SCAN run on InAlS3 [Cm] finished: cell volume per atom = 21 A^3/atom
DFT (PBE) run on tetragonal GeHf₅N₈ [I4̄, no. 82], -2.25% biaxial strain in the (001) plane finished: computed energy band gap = 1.7 eV
PBE+D3 run on trigonal Sn₂CGe [P3m1, no. 156] (remark: doubtful: it includes the strain energy of another functional's geometry) finished: E_f = 0.7 eV/atom
DFT (PBEsol) run on monoclinic ordered Cd₀.₅Zn₀.₅WO₄ [P2, no. 3] (remark: doubtful) finished: electron band mass = 1.71 m_e
DFT (PBEsol) run on VSnSe₄, two-dimensional (2D) nanosheet finished: DOS within ~0.2 eV of EF = 0.438 states/eV per atom
DFT (PBEsol) run on orthorhombic ordered Al₀.₅In₀.₅As₀.₅Sb₀.₅ [Pmm2, no. 25], on the lattice of AlInPSb finished: lowest zone-center optical phonon frequency (negative if imaginary) = 44.78 1/cm
DFT (PBEsol) run on ordered In₀.₅Ga₀.₅Se, two-dimensional (2D) nanosheet, +0.75% biaxial strain in its plane finished: electron band mass = 0.16 m_e
DFT (PBEsol) run on In4SbBi3 [Amm2], +1.6% uniaxial strain along [010], other dimensions held finished: DOS within ~0.2 eV of EF = 0.307 states/eV per atom, strain energy = 1.521 meV/atom, axial stress under uniaxial loading (tensile positive) = 1.020 GPa